DFT results

At the r2SCAN level, Nd3Co13B2 [P6/mmm] shows a Re ε_r at 633 nm wavelength of -4.7 and an imaginary part of the dielectric function at 633 nm of 22.
According to r2SCAN+rVV10, CsDyMgTe3 [Cmcm] (remark: 4f levels left out) has an energy above hull (E_hull) of 0.0 meV/atom, a D_calc of 5.26 g/cm3 and a DFT+SOC formation energy of -1.451 eV atom⁻¹.
According to r2SCAN, La2Mg3Co2Al [Cm] has an interband ε_2 averaged over 800–2500 nm of 28.
At the r2SCAN level, La3Al9Ge2 [Immm] shows a PDOS(E_F) of lanthanum 5d orbitals per eV per atom of La of 0.50, a PDOS(E_F) of lanthanum 4f orbitals per eV per atom of La of 0.14, a PDOS(E_F) of aluminum 3p orbitals per eV per atom of Al of 0.22, a PDOS(E_F) of germanium 4s orbitals per eV per atom of Ge of 0.099 and a PDOS(E_F) of germanium 4p orbitals per eV per atom of Ge of 0.24.